Calculated properties

Task: estimate the HSE06 on r2SCAN geometries result for an In atom (bonded to 5 O; to 6 O without the defect; 1.96 Å from the defect) at an O vacancy (charge 0; the missing O was bonded to 3 In and 1 Ga; nearest metals Ga at 1.8 Å, In at 2.0 Å, In at 2.3 Å, In at 2.6 Å and Ga at 3.6 Å) in a-InGaZnO₄ (remark: such values missed their lab check, which had only other elements; a learned potential made the glass; it may ionize in a larger cell).
Answer: nuclear quadrupole interaction constant C_Q(¹¹⁵In) 94 MHz

Q: What does r2SCAN meta-GGA give for an In atom (bonded to 6 O at 2.11 to 2.31 Å) (the 3rd highest in coupling of 3 such) in a-In₂O₃ (defect-free, melt-quenched sample 3) (remark: such values missed their lab check, which had only other elements; a learned potential made the glass)?
A: The nuclear quadrupole interaction constant C_Q(¹¹⁵In) is -130 MHz and the η_Q is 0.35.

Q: What does r2SCAN meta-GGA give for an In atom (bonded to 6 O; 3.62 Å from the defect) at an O vacancy holding two H (charge 0; as two H on metals; the missing O was bonded to 2 In, 1 Ga and 1 Zn; nearest metals Ga at 2.0 Å, In at 2.4 Å, Zn at 2.4 Å, In at 2.5 Å and In at 3.2 Å) in amorphous In-Ga-Zn oxide (In:Ga:Zn = 4:1:1) (remark: such values missed their lab check, which had only other elements; a learned potential made the glass)?
A: The nuclear quadrupole interaction constant C_Q(¹¹⁵In) is 63 MHz and the η_Q is 0.85.

Q: What does r2SCAN with semicore states give for an In atom (bonded to 6 O at 2.13 to 2.25 Å) in amorphous In-Ga-Zn oxide (In:Ga:Zn = 3:2:1) (defect-free, quenched sample 1) (remark: such values missed their lab check, which had only other elements; a learned potential made the glass)?
A: The nuclear quadrupole interaction constant C_Q(¹¹⁵In) is 111 MHz.

Q: What does r2SCAN meta-GGA give for an In atom (bonded to 6 O; 2.91 Å from the defect) at interstitial H (charge -1; as a hydroxyl; nearest metals Zn at 2.5 Å, Zn at 2.5 Å, Zn at 2.7 Å, In at 2.9 Å and Zn at 3.1 Å) in a-In-Zn-O (cation ratio In:Zn = 1:2) (remark: such values missed their lab check, which had only other elements; a learned potential made the glass; it may ionize in a larger cell; metals trap two of the electrons, and in HSE06 such forms are almost never as stable as charge +1; includes a lasting rearrangement of the glass)?
A: The nuclear quadrupole interaction constant C_Q(¹¹⁵In) is 249 MHz and the η_Q is 0.83.

Task: estimate the r2SCAN meta-GGA result for an In atom (bonded to 6 O; 3.94 Å from the defect) at interstitial H (charge +1; as a hydroxyl; nearest metals Zn at 2.4 Å, In at 2.5 Å, Zn at 2.6 Å, In at 2.6 Å and In at 2.7 Å) in a-In-Zn-O (cation ratio In:Zn = 1:1) (remark: such values missed their lab check, which had only other elements; a learned potential made the glass).
Answer: nuclear quadrupole interaction constant C_Q(¹¹⁵In) 149 MHz and η_Q 0.81

Q: What does r2SCAN with semicore states give for an In atom (bonded to 5 O at 2.01 to 2.22 Å) in amorphous In-Ga-Zn oxide (In:Ga:Zn = 3:1:2) (defect-free, quenched sample 2) (remark: such values missed their lab check, which had only other elements; a learned potential made the glass)?
A: The nuclear quadrupole interaction constant C_Q(¹¹⁵In) is -276 MHz.

Q: What does HSE06 on r2SCAN geometries give for an In atom (bonded to 6 O at 2.06 to 2.61 Å) in amorphous oxide with a metal composition of In:Ga:Zn = 2:1:1 (defect-free, melt-quenched sample 3) (remark: such values missed their lab check, which had only other elements; a learned potential made the glass)?
A: The nuclear quadrupole interaction constant C_Q(¹¹⁵In) is 319 MHz.